DFT results

When ordered Hf0.5Ti1.5N [Amm2, No. 38] (elements: metals) is calculated with r²SCAN, the energy of the cheapest swap of two unlike atoms is 0.01 eV.
When Hf2ZrSi2 [Cmmm] is calculated with r²SCAN, the calculated band gap is 0.00 eV.
We ran r2SCANh, of the electrons alone, at long wavelengths on BaAl(BO3)F2 [P-62c, No. 190] and found that its birefringence is 0.037 and its refractive index is 1.617.
When the strontium rhodium boride SrRh2B2 [I4/mmm, No. 139] is calculated with r²SCAN, the formation energy is -0.61 eV per atom.
We ran r2SCAN+rVV10 on the yttrium indium selenide Y5InSe4 [I4/m, No. 87] and found that its density is 5.83 g/cm³, its energy above competing phases is 0 meV/atom, its cohesive energy is 5.29 eV/atom and its states at Fermi level is 0.32 per eV per atom.
We ran HSE06+D3 on SiSeS [P2_1/c, No. 14] and found that its calculated least direct gap is 3.56 eV, its density is 3.23 g/cm³ and its energy above competing phases is 7 meV/atom. Experiment gives SiSeS (phase not stated) a density of 2.67 g/cm³ (orthorhombic, shock-synthesised, X-ray density).
When the sodium yttrium fluoride NaY2F7 [R-3m, No. 166] is calculated with HSE06, on the structure from r2SCAN, the electronic permittivity in HSE06 is 2.12.
We ran Boltzmann equation in the hybrid HSE06 on BaCu(PO4)F [P2_12_12_1, No. 19] (temperature: 300) and found that its mean width of the phonons, as a share of their frequency, at 300 K by the Boltzmann equation in HSE06 is 3.78 % and its share of the lattice thermal conductivity that is tunnelling between modes at 300 K by the Boltzmann equation in HSE06 is 28.94 %.